Simulation summary

When rhombohedral Al5W [R-3c] is calculated with DFT (r2SCAN), the ρph(300 K) along the best-conducting direction (r2SCAN) is 18.00 μΩ·cm, the r2SCAN electrical resistivity anisotropy ratio (max/min) is 1.11, the Ziman resistivity ρe-ph at T = 77 K (r²SCAN) is 1.95 μΩ·cm, the phonon-limited temperature coefficient of resistivity α (r2SCAN, 300 K) is 0.401 % per K, the τ_Drude (300 K, r2SCAN) is 15.8 fs and the ħω_p (r²SCAN) is 4.07 eV.
When cubic Cd3Au [Pm-3m] is calculated with DFT (r2SCAN), the ρph(300 K) along the best-conducting direction (r2SCAN) is 7.05 μΩ·cm, the r2SCAN electrical resistivity anisotropy ratio (max/min) is 1, the Ziman resistivity ρe-ph at T = 77 K (r²SCAN) is 1.62 μΩ·cm, the phonon-limited temperature coefficient of resistivity α (r2SCAN, 300 K) is 0.34 % per K, the τ_Drude (300 K, r2SCAN) is 8.6 fs and the ħω_p (r²SCAN) is 8.97 eV.
When cubic Hg4Pd [Im-3m] is calculated with DFT (r2SCAN), the ρph(300 K) along the best-conducting direction (r2SCAN) is 25.91 μΩ·cm.
We ran DFT (r2SCAN) on B2 OsHf and found that its ρph(300 K) along the best-conducting direction (r2SCAN) is 4.02 μΩ·cm, its r2SCAN electrical resistivity anisotropy ratio (max/min) is 1, its Ziman resistivity ρe-ph at T = 77 K (r²SCAN) is 0.60 μΩ·cm, its phonon-limited temperature coefficient of resistivity α (r2SCAN, 300 K) is 0.36 % per K, its τ_Drude (300 K, r2SCAN) is 76.3 fs and its ħω_p (r²SCAN) is 4.00 eV.
We ran DFT (r2SCAN) on tetragonal AgHf [P4/nmm] and found that its ρph(300 K) along the best-conducting direction (r2SCAN) is 15.07 μΩ·cm, its r2SCAN electrical resistivity anisotropy ratio (max/min) is 1.47, its Ziman resistivity ρe-ph at T = 77 K (r²SCAN) is 3.23 μΩ·cm, its phonon-limited temperature coefficient of resistivity α (r2SCAN, 300 K) is 0.35 % per K, its τ_Drude (300 K, r2SCAN) is 14.9 fs and its ħω_p (r²SCAN) is 4.42 eV.
We ran DFT (r2SCAN) on antifluorite Rh2P and found that its ρph(300 K) along the best-conducting direction (r2SCAN) is 3.93 μΩ·cm, its r2SCAN electrical resistivity anisotropy ratio (max/min) is 1, its Ziman resistivity ρe-ph at T = 77 K (r²SCAN) is 0.51 μΩ·cm, its phonon-limited temperature coefficient of resistivity α (r2SCAN, 300 K) is 0.38 % per K, its Drude scattering time τ at 300 K is 26.5 fs and its ħω_p (r²SCAN) is 6.85 eV.
When L12 HfAl3 [Pm-3m] is calculated with DFT (r2SCAN), the ρph(300 K) along the best-conducting direction (r2SCAN) is 8.19 μΩ·cm, the r2SCAN electrical resistivity anisotropy ratio (max/min) is 1, the ρph(77 K) from Ziman's resistivity formula is 0.99 μΩ·cm, the phonon-limited temperature coefficient of resistivity α (r2SCAN, 300 K) is 0.385 % per K, the τ_Drude (300 K, r2SCAN) is 11.2 fs and the ħω_p (r²SCAN) is 7.31 eV.
We ran DFT (r2SCAN) on hexagonal BeSrSi [P63/mmc] and found that its ρph(300 K) along the best-conducting direction (r2SCAN) is 35.13 μΩ·cm, its r2SCAN electrical resistivity anisotropy ratio (max/min) is 2.85, its Ziman resistivity ρe-ph at T = 77 K (r²SCAN) is 4.20 μΩ·cm, its phonon-limited temperature coefficient of resistivity α (r2SCAN, 300 K) is 0.43 % per K, its τ_Drude (300 K, r2SCAN) is 21.6 fs and its ħω_p (r²SCAN) is 2.25 eV.
When MgPd2Be [P4/mmm] is calculated with DFT (r2SCAN), the ρph(300 K) along the best-conducting direction (r2SCAN) is 4.19 μΩ·cm, the r2SCAN electrical resistivity anisotropy ratio (max/min) is 1.45, the Ziman resistivity ρe-ph at T = 77 K (r²SCAN) is 0.76 μΩ·cm, the relative temperature coefficient of the electron-phonon resistivity, d(ln ρ)/dT, at 300 K is 0.39 % per K, the τ_Drude (300 K, r2SCAN) is 18.4 fs and the ħω_p (r²SCAN) is 7.09 eV.
We ran DFT (r2SCAN) on rhombohedral YLuS2 [R-3m] and found that its ρph(300 K) along the best-conducting direction (r2SCAN) is 27.24 μΩ·cm, its r2SCAN electrical resistivity anisotropy ratio (max/min) is 1.01, its Ziman resistivity ρe-ph at T = 77 K (r²SCAN) is 5.31 μΩ·cm, its phonon-limited temperature coefficient of resistivity α (r2SCAN, 300 K) is 0.35 % per K, its τ_Drude (300 K, r2SCAN) is 4.1 fs and its ħω_p (r²SCAN) is 6.59 eV.
When tetragonal Bi2Th [P4/nmm] is calculated with DFT (r2SCAN), the ρph(300 K) along the best-conducting direction (r2SCAN) is 15.96 μΩ·cm, the r2SCAN electrical resistivity anisotropy ratio (max/min) is 2.44, the Ziman resistivity ρe-ph at T = 77 K (r²SCAN) is 4.28 μΩ·cm, the phonon-limited temperature coefficient of resistivity α (r2SCAN, 300 K) is 0.342 % per K, the τ_Drude (300 K, r2SCAN) is 11.8 fs and the ħω_p (r²SCAN) is 4.57 eV.
We ran DFT (r2SCAN) on cubic TlRh2Mg [Fm-3m] and found that its ρph(300 K) along the best-conducting direction (r2SCAN) is 5.27 μΩ·cm, its r2SCAN electrical resistivity anisotropy ratio (max/min) is 1, its Ziman resistivity ρe-ph at T = 77 K (r²SCAN) is 0.94 μΩ·cm, its phonon-limited temperature coefficient of resistivity α (r2SCAN, 300 K) is 0.35 % per K, its Drude scattering time τ at 300 K is 34.2 fs and its ħω_p (r²SCAN) is 5.21 eV.
When cubic ZnNiSb [F-43m] is calculated with DFT (r2SCAN), the ρph(300 K) along the best-conducting direction (r2SCAN) is 7.72 μΩ·cm, the r2SCAN electrical resistivity anisotropy ratio (max/min) is 1, the Ziman resistivity ρe-ph at T = 77 K (r²SCAN) is 1.28 μΩ·cm, the phonon-limited temperature coefficient of resistivity α (r2SCAN, 300 K) is 0.358 % per K, the τ_Drude (300 K, r2SCAN) is 13.8 fs and the ħω_p (r²SCAN) is 6.78 eV.
We ran DFT (r2SCAN) on tetragonal AuPd2Lu [P42/mmc] and found that its ρph(300 K) along the best-conducting direction (r2SCAN) is 13.97 μΩ·cm.
When hexagonal SnZnYb [P63mc] is calculated with DFT (r2SCAN), the ρph(300 K) along the best-conducting direction (r2SCAN) is 14.46 μΩ·cm.
We ran DFT (r2SCAN) on L12 Al3Sc [Pm-3m] and found that its ρph(300 K) along the best-conducting direction (r2SCAN) is 6.29 μΩ·cm, its r2SCAN electrical resistivity anisotropy ratio (max/min) is 1, its ρph(77 K) from Ziman's resistivity formula is 0.45 μΩ·cm, its phonon-limited temperature coefficient of resistivity α (r2SCAN, 300 K) is 0.41 % per K, its τ_Drude (300 K, r2SCAN) is 22.1 fs and its ħω_p (r²SCAN) is 5.93 eV.
When cubic AlTcSc2 [Fm-3m] is calculated with DFT (r2SCAN), the ρph(300 K) along the best-conducting direction (r2SCAN) is 14.93 μΩ·cm, the r2SCAN electrical resistivity anisotropy ratio (max/min) is 1, the Ziman resistivity ρe-ph at T = 77 K (r²SCAN) is 1.94 μΩ·cm, the phonon-limited temperature coefficient of resistivity α (r2SCAN, 300 K) is 0.38 % per K, the τ_Drude (300 K, r2SCAN) is 14.5 fs and the ħω_p (r²SCAN) is 4.75 eV.
We ran DFT (r2SCAN) on hexagonal Mg2Ca [P63/mmc] and found that its ρph(300 K) along the best-conducting direction (r2SCAN) is 10.87 μΩ·cm, its r2SCAN electrical resistivity anisotropy ratio (max/min) is 1.11, its Ziman resistivity ρe-ph at T = 77 K (r²SCAN) is 1.64 μΩ·cm, its phonon-limited temperature coefficient of resistivity α (r2SCAN, 300 K) is 0.37 % per K, its Drude scattering time τ at 300 K is 23.3 fs and its ħω_p (r²SCAN) is 4.24 eV.
When cubic Laves phase Al2Ca is calculated with DFT (r2SCAN), the ρph(300 K) along the best-conducting direction (r2SCAN) is 10.12 μΩ·cm, the r2SCAN electrical resistivity anisotropy ratio (max/min) is 1, the Ziman resistivity ρe-ph at T = 77 K (r²SCAN) is 0.99 μΩ·cm, the relative temperature coefficient of the electron-phonon resistivity, d(ln ρ)/dT, at 300 K is 0.39 % per K, the τ_Drude (300 K, r2SCAN) is 13.4 fs and the ħω_p (r²SCAN) is 6.01 eV.
We ran DFT (r2SCAN) on cubic ThPo [Pm-3m] and found that its ρph(300 K) along the best-conducting direction (r2SCAN) is 9.95 μΩ·cm, its r2SCAN electrical resistivity anisotropy ratio (max/min) is 1, its Ziman resistivity ρe-ph at T = 77 K (r²SCAN) is 2.08 μΩ·cm, its phonon-limited temperature coefficient of resistivity α (r2SCAN, 300 K) is 0.34 % per K, its τ_Drude (300 K, r2SCAN) is 29.9 fs and its ħω_p (r²SCAN) is 4.06 eV.
We ran DFT (r2SCAN) on ThIr2B2C [I4/mmm] and found that its ρph(300 K) along the best-conducting direction (r2SCAN) is 16.26 μΩ·cm, its r2SCAN electrical resistivity anisotropy ratio (max/min) is 1.1, its Ziman resistivity ρe-ph at T = 77 K (r²SCAN) is 2.24 μΩ·cm, its phonon-limited temperature coefficient of resistivity α (r2SCAN, 300 K) is 0.41 % per K, its τ_Drude (300 K, r2SCAN) is 16.8 fs and its ħω_p (r²SCAN) is 4.09 eV.
We ran DFT (r2SCAN) on hexagonal Zr2B2S [P-6m2] and found that its ρph(300 K) along the best-conducting direction (r2SCAN) is 13.79 μΩ·cm.
When beta1-Ni3Si is calculated with DFT (r2SCAN), the ρph(300 K) along the best-conducting direction (r2SCAN) is 36.36 μΩ·cm, the r2SCAN electrical resistivity anisotropy ratio (max/min) is 1, the Ziman resistivity ρe-ph at T = 77 K (r²SCAN) is 5.07 μΩ·cm, the phonon-limited temperature coefficient of resistivity α (r2SCAN, 300 K) is 0.37 % per K, the τ_Drude (300 K, r2SCAN) is 34.7 fs and the ħω_p (r²SCAN) is 1.97 eV.
When tetragonal Pd5LiSe [P4/mmm] is calculated with DFT (r2SCAN), the ρph(300 K) along the best-conducting direction (r2SCAN) is 12.45 μΩ·cm, the r2SCAN electrical resistivity anisotropy ratio (max/min) is 1.44, the ρph(77 K) from Ziman's resistivity formula is 2.85 μΩ·cm, the phonon-limited temperature coefficient of resistivity α (r2SCAN, 300 K) is 0.353 % per K, the τ_Drude (300 K, r2SCAN) is 15.3 fs and the ħω_p (r²SCAN) is 4.52 eV.
When cubic Au2K [Fd-3m] is calculated with DFT (r2SCAN), the ρph(300 K) along the best-conducting direction (r2SCAN) is 23.38 μΩ·cm, the r2SCAN electrical resistivity anisotropy ratio (max/min) is 1, the Ziman resistivity ρe-ph at T = 77 K (r²SCAN) is 5.47 μΩ·cm, the phonon-limited temperature coefficient of resistivity α (r2SCAN, 300 K) is 0.34 % per K, the τ_Drude (300 K, r2SCAN) is 8.1 fs and the ħω_p (r²SCAN) is 5.08 eV.
We ran DFT (r2SCAN) on hexagonal NiLaAsH2 [P-6m2] and found that its ρph(300 K) along the best-conducting direction (r2SCAN) is 32.75 μΩ·cm, its r2SCAN electrical resistivity anisotropy ratio (max/min) is 1.27, its Ziman resistivity ρe-ph at T = 77 K (r²SCAN) is 6.89 μΩ·cm, its relative temperature coefficient of the electron-phonon resistivity, d(ln ρ)/dT, at 300 K is 0.39 % per K, its τ_Drude (300 K, r2SCAN) is 22.7 fs and its ħω_p (r²SCAN) is 2.38 eV.
We ran DFT (r2SCAN) on tetragonal AlIr2Mg [P4/mmm] and found that its ρph(300 K) along the best-conducting direction (r2SCAN) is 2.09 μΩ·cm, its r2SCAN electrical resistivity anisotropy ratio (max/min) is 1.09, its ρph(77 K) from Ziman's resistivity formula is 0.34 μΩ·cm, its phonon-limited temperature coefficient of resistivity α (r2SCAN, 300 K) is 0.37 % per K, its τ_Drude (300 K, r2SCAN) is 43.6 fs and its ħω_p (r²SCAN) is 7.23 eV.
We ran DFT (r2SCAN) on rhombohedral Lu2PS [R-3m] and found that its ρph(300 K) along the best-conducting direction (r2SCAN) is 13.24 μΩ·cm, its r2SCAN electrical resistivity anisotropy ratio (max/min) is 1.16, its Ziman resistivity ρe-ph at T = 77 K (r²SCAN) is 2.21 μΩ·cm, its phonon-limited temperature coefficient of resistivity α (r2SCAN, 300 K) is 0.368 % per K, its τ_Drude (300 K, r2SCAN) is 11.4 fs and its ħω_p (r²SCAN) is 5.56 eV.
When tetragonal Ir2ThSi2 [I4/mmm] is calculated with DFT (r2SCAN), the ρph(300 K) along the best-conducting direction (r2SCAN) is 11.52 μΩ·cm, the r2SCAN electrical resistivity anisotropy ratio (max/min) is 2.54, the Ziman resistivity ρe-ph at T = 77 K (r²SCAN) is 2.81 μΩ·cm, the relative temperature coefficient of the electron-phonon resistivity, d(ln ρ)/dT, at 300 K is 0.38 % per K, the τ_Drude (300 K, r2SCAN) is 16.7 fs and the ħω_p (r²SCAN) is 3.89 eV.
We ran DFT (r2SCAN) on rock-salt YSb [Fm-3m] and found that its ρph(300 K) along the best-conducting direction (r2SCAN) is 24.29 μΩ·cm.
We ran DFT (r2SCAN) on orthorhombic TaTi2B4 [Imm2] and found that its ρph(300 K) along the best-conducting direction (r2SCAN) is 6.75 μΩ·cm, its r2SCAN electrical resistivity anisotropy ratio (max/min) is 2.42, its Ziman resistivity ρe-ph at T = 77 K (r²SCAN) is 0.57 μΩ·cm, its phonon-limited temperature coefficient of resistivity α (r2SCAN, 300 K) is 0.501 % per K, its Drude scattering time τ at 300 K is 23.4 fs and its ħω_p (r²SCAN) is 4.46 eV.
When tetragonal InPd5Si [P4/mmm] is calculated with DFT (r2SCAN), the ρph(300 K) along the best-conducting direction (r2SCAN) is 7.38 μΩ·cm, the r2SCAN electrical resistivity anisotropy ratio (max/min) is 1.06, the Ziman resistivity ρe-ph at T = 77 K (r²SCAN) is 1.37 μΩ·cm, the phonon-limited temperature coefficient of resistivity α (r2SCAN, 300 K) is 0.36 % per K, the Drude scattering time τ at 300 K is 23.0 fs and the ħω_p (r²SCAN) is 5.26 eV.